Computed values

We ran rev-vdW-DF2 on an ordered monolayer of the phosphonic acid C4H11O3P (R-PO(OH)2 → RPO3H* + H*, R = butyl, H* on a surface anion) on unpassivated (010) face of β-Ga₂O₃ (2.91 molecules/nm², 2 per cell) (remark: protons moved, so the layer isn't quite the equation's product; includes a rearrangement of the surface) and found that its number of gauche bonds in the tails is 0 per cell, its mean number of bonds to the surface is 2.5 per molecule and its mean bond length from the molecule's O to the surface's Ga is 1.99 Å.
When an ordered monolayer of the phosphonic acid C10H6F17O3P (R-PO(OH)2 → RPO3H* + H*, R = 1H,1H,2H,2H-perfluorodecyl, H* on a surface anion) on pristine (110) surface of rutile GeO₂ (3.74 molecules/nm², 2 per cell) is calculated with rev-vdW-DF2 (remark: sensitive to the slab's thickness; a proton has passed between the heads, so the equation gives their average form), the number of gauche bonds in the tails is 1 per cell, the mean number of bonds to the surface is 1.5 per molecule and the mean bond length from the molecule's O to the surface's Ge is 1.93 Å.
We ran rev-vdW-DF2 on an ordered monolayer of the sulfonic acid C8H18O3S (R-SO3H → RSO3* + ½ H2, R = octyl) on clean tantalum (110) surface (4.35 molecules/nm², 1 per cell) and found that its number of gauche bonds in the tails is 0 per cell, its mean number of bonds to the surface is 3 per molecule and its mean bond length from the molecule's O to the surface's Ta is 2.27 Å.
We ran rev-vdW-DF2 on an ordered monolayer of the carboxylic acid C5H10O2 (R-COOH → RCOO* + ½ H2, R = butyl) on adsorbate-free W₂N(001) (tetragonal, β-Mo₂N prototype) (5.46 molecules/nm², 1 per cell) and found that its number of gauche bonds in the tails is 0 per cell, its mean number of bonds to the surface is 2 per molecule and its mean bond length from the molecule's O to the surface's W is 2.10 Å.
When an ordered monolayer of the thiol C10H5F17S (R-SH → RS* + ½ H2, R = 1H,1H,2H,2H-perfluorodecyl) on clean rhenium (0001) surface (3.05 molecules/nm², 1 per cell) is calculated with rev-vdW-DF2, the number of gauche bonds in the tails is 0 per cell, the mean number of bonds to the surface is 3 per molecule and the mean bond length from the molecule's S to the surface's Re is 2.39 Å.
When an ordered monolayer of the alkyne C14H26 (C-H* + R-C≡CH → C-CH=CHR*, R = dodecyl) on diamond(111), with one H on each top C atom (4.56 molecules per nm², 1 per cell) is calculated with rev-vdW-DF2, the number of gauche bonds in the tails is 0 per cell, the mean number of bonds to the surface is 1 per molecule and the bond length from the molecule's C to the surface's C is 1.53 Å.
We ran rev-vdW-DF2 on an ordered monolayer of the alcohol C10H5F17O (R-OH → RO* + H*, R = 1H,1H,2H,2H-perfluorodecyl, H* on a surface anion) on bare MgO(100) surface (2.84 molecules/nm², 1 per cell) (remark: protons moved, so the layer isn't quite the equation's product) and found that its number of gauche bonds in the tails is 1 per cell, its mean number of bonds to the surface is 1 per molecule and its bond length from the molecule's O to the surface's Mg is 2.20 Å.
We ran rev-vdW-DF2 on an ordered monolayer of the amine C10H6F17N (R-NH2 → RNH2*, R = 1H,1H,2H,2H-perfluorodecyl) on clean copper (110) surface (3.72 molecules/nm², 2 per cell) and found that its number of gauche bonds in the tails is 1 per cell, its mean number of bonds to the surface is 1 per molecule and its mean bond length from the molecule's N to the surface's Cu is 2.10 Å.
When an ordered monolayer of the phosphonic acid C10H6F17O3P (R-PO(OH)2 → RPO3H* + ½ H2, R = 1H,1H,2H,2H-perfluorodecyl) on clean nickel (111) surface (2.75 molecules/nm², 1 per cell) is calculated with rev-vdW-DF2, the number of gauche bonds in the tails is 0 per cell, the mean number of bonds to the surface is 3 per molecule and the mean bond length from the molecule's O to the surface's Ni is 2.04 Å.